First-principles data

Task: estimate the r²SCAN+rVV10 result for the hexagonal BaAg₅(0001)/cubic HoTe(100) interface.
Answer: work of interfacial separation 1.03 J m⁻², minimum distance across the interface d_min 2.86 Å and work function difference (BaAg₅ minus HoTe) 0.75 eV

Q: What does DFT (r2SCAN) give for the VSi₂/Si(110) interface, with segregated Sb?
A: The areal energy density of the interface is 1.66 J m⁻².

Q: What does r²SCAN+rVV10 with HSE06 band edges give for the Ti(0001)/AlN(112̄0) interface?
A: The Schottky barrier to the conduction band is 2.48 eV.

Task: estimate the r²SCAN+rVV10 result for Cmcm ScGe(010) on P212121 BeO2H2(011).
Answer: minimum distance across the interface d_min 2.11 Å and potential step due to the interface dipole 0.83 eV

Q: What does r²SCAN+rVV10 give for the orthorhombic CuTe(001)/TiO₂(112) (I4₁/amd) interface?
A: The minimum distance across the interface d_min is 3.25 Å and the potential step due to the interface dipole is -0.91 eV.

Task: estimate the r²SCAN+rVV10 with HSE06 band edges result for Ag(001) on Bi2O3(010) (bismite structure).
Answer: Schottky barrier to the conduction band 1.22 eV

Q: What does DFT (r2SCAN) give for crystalline RuTa on an a-ZrO₂ substrate, interfacial oxygen 7 nm⁻² (remark: a learned potential made the glass; this method failed its lab check)?
A: The EWF is 4.223 eV.

Task: estimate the DFT (r2SCAN) result for crystalline W on amorphous Al2O3 (remark: a learned potential made the glass).
Answer: Φ_m,vac (separated metal slab) 4.778 eV and unrelaxed interfacial separation energy per unit area 2.535 J m⁻²

Task: estimate the r²SCAN+rVV10 with HSE06 band edges result for tetragonal BaSe₃(100) contacted by trigonal Ni₂In₃(0001) (remark: this method failed a lab check: a barrier's change between two metals on one substrate).
Answer: Schottky barrier to the conduction band 1.56 eV and Schottky barrier to the valence band 0.29 eV

Task: estimate the r²SCAN+rVV10 result for R-3 CaPtF6(12-32) on P63/mmc BN(0001).
Answer: work of interfacial separation 0.22 J m⁻², minimum distance across the interface d_min 2.56 Å and potential step due to the interface dipole 0.13 eV

Q: What does r²SCAN+rVV10 with HSE06 band edges give for hexagonal CdSe(112̄0) contacted by cubic ThN(100) (remark: this method failed a lab check: a barrier's change between two metals on one substrate)?
A: The Schottky barrier to the conduction band is 0.33 eV and the Schottky barrier to the valence band is 1.13 eV.

Task: estimate the r²SCAN+rVV10 with HSE06 band edges result for zircon-type TaBO₄(110) contacted by monoclinic Nb₂Se(100) (remark: this method failed a lab check: a barrier's change between two metals on one substrate).
Answer: Schottky barrier to the conduction band 0.77 eV and Schottky barrier to the valence band 4.53 eV

Task: estimate the r²SCAN+rVV10 result for the α-Ti₃AlC₂(0001)/monoclinic Nb₂O₅(100) interface (remark: this method failed a lab check: work of separation).
Answer: work of interfacial separation 4.50 J m⁻²

Task: estimate the r²SCAN+rVV10 result for the rutile RuO₂(100)/cubic CdSe(110) interface.
Answer: minimum distance across the interface d_min 2.22 Å and potential step due to the interface dipole 0.59 eV

Task: estimate the DFT (r2SCAN) result for the AuGa₂/ZnS(110) interface.
Answer: areal energy density of the interface 0.71 J m⁻²

Task: estimate the r²SCAN+rVV10 result for the zinc-blende ZnTe(110)/cubic MgS(100) interface.
Answer: work of interfacial separation 0.24 J m⁻², minimum distance across the interface d_min 3.28 Å and potential step due to the interface dipole -0.13 eV

Q: What does r²SCAN with HSE06 band edges give for crystalline Cu on an a-HfO₂ substrate, interfacial oxygen 7 nm⁻² (remark: a learned potential made the glass; doubtful)?
A: The Schottky barrier to the valence band is 2.326 eV.

Q: What does DFT (r2SCAN) give for F interstitial at the TiGe₂(010)/Ge(001) interface (2D concentration of 1.24×10¹⁴ atoms per cm²) (remark: another sort of site lies lower; the Fermi level reaches a band edge; an idealized interface; this method failed its lab check)?
A: The change in n-type Schottky barrier height (doped − undoped) is 0.03 eV.

Task: estimate the r²SCAN+rVV10 result for the cubic LaPb₃(100)/tetragonal Zr₃GeO₈(001) interface (remark: this method failed a lab check: work of separation).
Answer: work of interfacial separation 2.06 J m⁻²

Q: What does r²SCAN+rVV10 with HSE06 band edges give for the Ta(110)/AlN(101̄0) interface?
A: The Schottky barrier to the conduction band is 2.66 eV.

Q: What does HSE06 with spin–orbit coupling give for the interface of Ge with ZnMgS (Zn content 18.75%), coherently strained to (110)-oriented Ge?
A: The valence band discontinuity ΔE_v (positive if higher in Ge) is 2.993 eV, the theoretical energy gap of Ge is 0.716 eV and the theoretical energy gap of Zn₀.₁₈₇₅Mg₀.₈₁₂₅S is 4.110 eV.

Q: What does DFT (r2SCAN) give for an a-Zr₀.₈Ta₀.₂O₂.₁/GaN gate stack (remark: a learned potential made the glass)?
A: The gate dielectric density is 5.717 g/cm^3 and the relative permittivity of the insulating film at optical frequencies is 4.377.

Q: What does DFT (r2SCAN) give for the AuGa₂/AlGaAs₂(110) interface?
A: The areal energy density of the interface is 0.93 J m⁻².

Q: What does r²SCAN with hybrid band edges give for an a-Mg₀.₈Si₀.₂O₁.₂/Si gate stack (remark: a learned potential made the glass; this method failed its lab check)?
A: The conduction-edge offset (Mg₀.₈Si₀.₂O₁.₂ relative to Si) is 1.519 eV and the valence-edge offset (hole barrier) is 3.977 eV.